compound; case; method; remark; result
gaseous SiH3(NSi2H6); NSi2H6: disilylamido; PBE0-D3(BJ); -; "Si-H bond length (central atom to ligand) 1.487 angstrom; Si-N bond length (central atom to ligand) 1.735 angstrom; IAO net atomic charge on the central silicon atom 0.79 e; Bader partial charge on the Si centre 2.83 e"
Pca2_1 ZrO2 (100) slab in vacuum (6 cation layers); P ∥ c, 1 HF(ads) per face, 26 Å² cell; r2SCAN+rVV10; not checked against measurements; "surface excess stress parallel to the cell edge of length 5.06 Å (positive values indicate tension) 0.05 N/m; diagonal component of the surface stress tensor perpendicular to the 5.06 Å lattice vector (tension taken as positive) -0.04 N/m; magnitude of the surface shear stress along the 5.06 Å cell edge 1.93 N/m"